Calculated properties

| crystal | space group | theory | average volume per atom [A^3/atom] |
|---|---|---|---|
| triclinic O8 Si2 Ti1 Zr1 | P1, triclinic | DFT (PBE) | 21.8 |